Computed values

The (110) surface of L10 NiZn (P4/mmm) (5.8 Å film) was studied in PET-MAD-S 1.6 (machine-learned potential), where its specific surface energy equals 1.85 J/m^2.
A neutral Ag-on-P antisite defect in α-AgCuPO4 (vs. pure elements, 28 atoms/cell) was studied in r2SCAN meta-GGA, where its defect formation energy equals 9.74 eV.
Within DFT (PBEsol), a (11-20)-oriented surface of InY2AlN4 (P3m1, No. 156) (9.0 Å thick film) is found to have an E_vac − E_CBM of 2.70 eV.
Within HSE06@PBE, Cd2SeTe (P3m1, No. 156) is found to have a calculated direct gap Eg,dir of 0.936 eV.
Within WC, Ba2CaF6 (P-3m1, No. 164) is found to have a calculated direct gap Eg,dir of 6.725 eV.
Within DFT (PBE), a (010)-oriented surface of hafnium silicate (Cmmm, No. 65) (9.8 Å thick film) is found to have a specific surface energy of 1.35 J/m^2.
A (0001)-oriented surface of InGaO3 (R-3, No. 148) (18.8 Å thick film) was studied in DFT (PBEsol), where its E_vac − E_CBM equals 4.59 eV.
A neutral S vacancy (site 1 of 3) in TaWS3Se (P3m1) (24-atom cell) was studied in DFT (PBE) (remark: doubtful), where its D(E) averaged from about 0.4 eV below to about 0.4 eV above EF equals 0.393 states/eV per atom.
Within WC, a (111)-oriented surface of L12 CuNi3 (10.1 Å thick film) (remark: doubtful) is found to have a D(E) averaged from about 0.2 eV below to about 0.2 eV above EF of 1.404 states/eV per atom and a degree of spin polarisation around EF of -66.62 %.
Within SevenNet-l3i5 (machine-learned potential), ZrSn2SiO8 (Cm, No. 8) is found to have a cell volume per atom of 27.3 Å3/atom.
Within DFT (PBE), a (010)-oriented surface of Pb3SSeTe (Imm2, No. 44) (6.3 Å thick film) is found to have a mean NN distance of 2.843 Å, a geometric slab thickness excluding atomic radii of 3.747 Å and a shortest interatomic distance of 2.687 Å.
Within DFT (PBEsol), a substitutional Al impurity at the Ge site in Ge3Si3N8 (P-6, No. 174) (1 of 6 replaced) is found to have an a-axis length of 7.859 Å, a c-axis length of 2.991 Å, an avg. dopant–NN distance (4 neighbors) of 1.843 Å and a relative change in volume per atom of 0.353 %.
ScInO3 (R32, No. 155) was studied in TPSS, where its cell volume per atom equals 12.5 Å3/atom.
Within DFT (PBEsol), Sn2SiGeS4Se4 (C2, No. 5) is found to have a ρ_calc of 4.042 g/cm³, a mean NN distance of 2.269 Å, an a-axis length of 8.222 Å, a unit-cell parameter b of 9.577 Å, a c-axis length of 8.167 Å and an angle β between the conventional lattice vectors a and c of 91.96 degrees.
TiMoAl6 (P-1, No. 2) was studied in revTPSS, where its D(E) averaged from about 0.4 eV below to about 0.4 eV above EF equals 0.309 states/eV per atom.
Within DFT (PBEsol), the (110) surface of zinc-blende GaAs (F-43m) (8.1 Å film) is found to have an IP of 4.94 eV. When it is measured, the ionisation energy is 5.5 eV (zinc blende, single crystal, (110) face, cleaved in UHV).
Within DFT-LDA, GeBiSbTe4 (R3m, No. 160) is found to have a cell volume per atom of 30.4 Å3/atom.
Within DFT (PBEsol), the (11-20) surface of NaInSe2 (R-3m) (7.9 Å film) is found to have a specific surface energy of 0.33 J/m^2.
Within PBEsol+D3(BJ), substitutional Br in selenium (P3121, No. 152) (1 of 27 replaced) (remark: doubtful: it includes the strain energy of another functional's geometry) is found to have a substitutional energy of 0.31 eV.
A substitutional vanadium impurity at the W site in WMoB4 (P-6m2, No. 187) (with 25% vanadium) was studied in revPBE, where its D(E) averaged from about 0.4 eV below to about 0.4 eV above EF equals 0.309 states/eV per atom.
Within DFT (PBE), a substitutional S impurity at the N site (next to 3 Ga and 3 In) in InGaAlN3 (Cm, No. 8) (8.33% S-doped, under +1.5% (11-20) epitaxial strain) is found to have an a-axis length of 5.408 Å, a unit-cell parameter b of 3.159 Å, a c-axis length of 7.723 Å, an avg. dopant–NN distance (6 neighbors) of 2.412 Å and a relative change in volume per atom of 3.462 %.
A neutral Ta vacancy (14-fold site) in Ta2Ag (Cmmm, No. 65) (36 atoms per supercell) was studied in DFT (PBE), where its D(E) averaged from about 0.4 eV below to about 0.4 eV above EF equals 0.933 states/eV per atom.
Within DFT (PBEsol), a (010)-oriented surface of Nb2AsP (Imm2, No. 44) (5.1 Å thick film) (remark: doubtful: it includes the strain energy of another functional's geometry) is found to have a specific surface energy of 2.76 J/m^2.
Within DFT (PBEsol), a (110)-oriented surface of zincblende magnesium selenide (6.3 Å thick film) is found to have a specific surface energy of 0.53 J/m^2.
A (001)-oriented surface of orthorhombic chromium monoboride (10.1 Å thick film) was studied in DFT (PBEsol) (remark: doubtful), where its work function φ equals 4.71 eV. In the lab, CrB (Cmcm) shows a work function of 3.03 eV (298 K).
Within HSE06@PBE, a (11-20)-oriented surface of SrFCl (P63/mmc, No. 194) (8.2 Å thick film) is found to have a calculated band gap of 6.81 eV.
Within PBE+D3(BJ), Bi2Sb2SeS3Te2 (Pm, No. 6) is found to have a cell volume per atom of 27.7 Å3/atom.
Within DFT (PBEsol), Sn2PbSiGe4 (Pm, No. 6) is found to have a D(E) averaged from about 0.4 eV below to about 0.4 eV above EF of 0.137 states/eV per atom, an ω_max(Γ) of the simulation cell of 341.2 cm-1 and a mixing energy relative to SnSiGe2 and SnPbGe2 in the Pm structure of 30.40 meV/atom.
Within DFT (PBEsol), a substitutional Au impurity at the Cu site in MoIrCuAl6 (Cm, No. 8) (1 of 4 replaced) is found to have a D(E) averaged from about 0.4 eV below to about 0.4 eV above EF of 0.444 states/eV per atom.
A substitutional Rb impurity at the Ba site in BaSrSi4 (P2/m, No. 10) (1 of 4 replaced) was studied in DFT (PBEsol), where its a-axis length equals 5.225 Å, its unit-cell parameter b equals 3.994 Å, its c-axis length equals 6.895 Å, its avg. dopant–NN distance (6 neighbors) equals 3.264 Å and its relative change in volume per atom equals 0.701 %.
Within MACE-MPA-0+D3(BJ) (machine-learned potential), Mg6SiGe2 (Immm, No. 71) is found to have a cell volume per atom of 20.6 Å3/atom.
Within PBE+D3(BJ), Mo4S5Se3 (P3m1) is found to have a calculated widest DOS gap near the Fermi level EF of 0.510 eV and a calculated occupied-unoccupied gap of 0.510 eV.